Simulation summary

According to rVV10, C16H8Br2P2O2 in P21/c has a νH of 0.294.